Calculated properties

fcc Cu Σ5(001) twist GB with H solute, interstitial, 1.56 solute atoms per nm²; r2SCAN meta-GGA; smallest distance between an hydrogen atom and any copper atom: 1.71 Å; Bader charge q_B of the H impurity: -0.26 e; change in grain boundary normal expansion with respect to the clean boundary: 0.03 Å